Calculations on NH3 on Rh(111) with 1.3 hfac nm⁻² preadsorbed (1.57 nm² cell, hfac: hexafluoroacetylacetonate) with r²SCAN+rVV10//rev-vdW-DF2 (remark: the same calculation in rev-vdW-DF2 missed its lab check on clean surfaces; the slab's lower magnetic state isn't used) yield an adsorption energy (negative if bound) of -1.80 eV. Calculations on EtSH adsorbed on GaAs(100)-(2×2), ending in As-S pairs (molecularly adsorbed at 0.78 per nm²) with HSE06-D3//r²SCAN+rVV10 (remark: not checked against measurements) yield an adsorption energy (negative if bound) of -0.73 eV. With rev-vdW-DF2, we obtain for MoCp2Cl2 adsorbed on Mo(110) precovered with 9.1 CO per nm² (surface cell area 1.75 nm²) (remark: this method missed its lab check on clean surfaces; an adsorbed state may be short-lived) an adsorption energy (negative if bound) of -2.11 eV. With optB88-vdW//rev-vdW-DF2, we obtain for HiPr-amd adsorbed on Al-terminated NiAl(100) (HiPr-amd: N,N'-diisopropylacetamidine) (remark: the same calculation in rev-vdW-DF2 missed its lab check) an adsorption energy (negative if bound) of -2.90 eV and a formation energy (against CH4(g), NH3(g) and H2(g)) of 3.73 eV. Calculations on adsorbed AlH(CH3)2 on Al3Sc(111) (mixed Al/Sc termination, I precoverage 5.2 nm⁻²) (surface cell area 1.16 nm²) with rev-vdW-DF2 (remark: this method missed its lab check on clean surfaces; an adsorbed state may be short-lived) yield an adsorption energy (negative if bound) of -1.17 eV. Calculations on SiMe3Cl adsorbed on bare β-Si3N4(10-10) (molecularly adsorbed at 0.76 per nm²) with ωB97M-V//r²SCAN+rVV10 (remark: not checked against measurements; at best metastable, as a reacted form is lower in r2SCAN+rVV10) yield an adsorption energy (negative if bound) of -1.51 eV. With RPBE//rev-vdW-DF2, we obtain for (CH3)3CNH2 adsorbed on the (0001) face of ruthenium after preadsorption of 1.9 C5H4CH3 groups per nm² (surface cell area 1.59 nm²) (remark: the same calculation in rev-vdW-DF2 missed its lab check on clean surfaces) an adsorption energy (negative if bound) of 0.11 eV. Calculations on CH4 adsorbed on CH3-precovered Ir(211) with 8.2 CH3 per nm² (surface cell area 1.09 nm²) with r²SCAN+rVV10//rev-vdW-DF2 (remark: the same calculation in rev-vdW-DF2 missed its lab check on clean surfaces) yield an adsorption energy (negative if bound) of -0.15 eV and a change in adsorption energy from the clean surface (positive if weaker) of 0.21 eV. Calculations on Co(CO)3(NO) adsorbed on Al/Co-terminated CoAl(110) precovered with 3.3 C2H5 per nm² (0.91 nm² cell) with r²SCAN+rVV10//rev-vdW-DF2 (remark: the same calculation in rev-vdW-DF2 missed its lab check on clean surfaces; the energy of spin polarization is rev-vdW-DF2's; the slab's lower magnetic state isn't used) yield an adsorption energy (negative if bound) of -3.70 eV. With RPBE//rev-vdW-DF2, we obtain for iodine adatom on Al-terminated Al3Ta(110) bearing 6.5 preadsorbed iodine atoms per square nanometre (surface cell area 1.4 nm²) (remark: the same calculation in rev-vdW-DF2 missed its lab check on clean surfaces; the layer rearranges into a higher form than its reference, and a lower one may exist; an adsorbed state may be short-lived; the layer has a lower arrangement that the search missed) an adsorption energy (negative if bound) of -0.62 eV and a change in adsorption energy from the clean surface (positive if weaker) of 1.88 eV. Calculations on C2H6 adsorbed on bare AlN(10-10) (coverage 1.08 per nm², intact) with rev-vdW-DF2//r²SCAN+rVV10 (remark: not checked against measurements) yield an adsorption energy (negative if bound) of -0.41 eV. With RPBE//rev-vdW-DF2, we obtain for C2H6 adsorbate on Al/Cu-terminated η2-CuAl(001) slab (axes b < c < a) (remark: the same calculation in rev-vdW-DF2 missed its lab check) an adsorption energy (negative if bound) of 0.11 eV and a formation energy (against CH4(g) and H2(g)) of 0.93 eV. With rev-vdW-DF2//r²SCAN+rVV10, we obtain for octafluorocyclobutane adsorbed on Si(100)-(2×1), with one NH2 and one H on each dimer, and every NH2 on the same side of the row (coverage 0.85 per nm², intact) (remark: not checked against measurements) an adsorption energy (negative if bound) of -0.26 eV. With rev-vdW-DF2, we obtain for SiHBr3 adsorbate on the Si-terminated (021) surface of ZrSi2 (axis setting c < a < b) (remark: this method missed its lab check) an adsorption energy (negative if bound) of -0.49 eV and a formation energy (against HBr(g), SiH4(g) and H2(g)) of -2.79 eV. With optB88-vdW//rev-vdW-DF2, we obtain for the I adatom on Al/Ir-terminated IrAl(110) at an initial Cl coverage of 7.8 nm⁻² (surface cell area 1.02 nm²) (remark: the same calculation in rev-vdW-DF2 missed its lab check on clean surfaces; the layer rearranges into a higher form than its reference, and a lower one may exist) an adsorption energy (negative if bound) of -1.36 eV and a change in adsorption energy from the clean surface (positive if weaker) of 1.48 eV. With optB88-vdW//rev-vdW-DF2, we obtain for CH2NH adsorbed on Al/Ru-terminated RuAl(110) (remark: the same calculation in rev-vdW-DF2 missed its lab check) an adsorption energy (negative if bound) of -1.80 eV and a formation energy (against CH4(g), NH3(g) and H2(g)) of 0.54 eV. With ωB97M-V//r²SCAN+rVV10, we obtain for CoCp(CO)2 adsorbed on bare hexagonal La2O3(0001) (coverage 0.83 per nm², intact) (remark: not checked against measurements) an adsorption energy (negative if bound) of -0.99 eV. Calculations on SiH3CH3 adsorbed on Si-terminated tetragonal WSi2(112) precovered with 9.6 CO per nm² (1.24 nm² cell) with r²SCAN+rVV10//rev-vdW-DF2 (remark: the same calculation in rev-vdW-DF2 missed its lab check on clean surfaces; the surface itself rearranges; the layer rearranges into a lower form than its reference; the layer has a lower arrangement that the search missed; the search may have missed a lower arrangement of the layer; may include a further rebuilding of the surface; the layer is metastable) yield an adsorption energy (negative if bound) of -0.40 eV and a change in adsorption energy from the clean surface (positive if weaker) of -0.09 eV. With r²SCAN+rVV10//rev-vdW-DF2, we obtain for SiH2I2 on the Ni-terminated (100) surface of δ-Ni2Si (axes b < a < c) bearing 5.7 CO species per nm² (surface cell area 1.05 nm²) (remark: the same calculation in rev-vdW-DF2 missed its lab check on clean surfaces; the layer rearranges into a higher form than its reference, and a lower one may exist; it may split as it lands) an adsorption energy (negative if bound) of -1.92 eV. With r²SCAN+rVV10, we obtain for EtNH2 adsorbed on bare monoclinic ZrO2(-111) (molecularly adsorbed at 0.75 per nm²) an adsorption energy (negative if bound) of -1.57 eV. Calculations on CH4 adsorbed on GaN(10-10) with one NH2 on each top Ga and one H on each top N (molecularly adsorbed at 1.01 per nm²) with r²SCAN+rVV10 (remark: not checked against measurements) yield an adsorption energy (negative if bound) of -0.17 eV. Calculations on Ni(CH2CHCH2)2 adsorbed on Si-terminated NiSi2(111) with 15.6 × 10¹⁴ atoms/cm² of predeposited Si (surface cell area 1.15 nm²) with RPBE//rev-vdW-DF2 (remark: the same calculation in rev-vdW-DF2 missed its lab check on clean surfaces) yield an adsorption energy (negative if bound) of -0.54 eV and a change in adsorption energy from the clean surface (positive if weaker) of 0.98 eV. With r²SCAN+rVV10//rev-vdW-DF2, we obtain for NH3 adspecies on the Al termination of Ni2Al3(10-11) (remark: the same calculation in rev-vdW-DF2 missed its lab check) an adsorption energy (negative if bound) of -1.23 eV. Calculations on aniline adsorbed on fluorinated bixbyite In2O3(111), with 10.1 F per nm² (coverage 0.56 per nm², intact) with ωB97M-V//r²SCAN+rVV10 (remark: not checked against measurements; one of several forms of this termination; a bond of the surface opens) yield an adsorption energy (negative if bound) of -1.88 eV.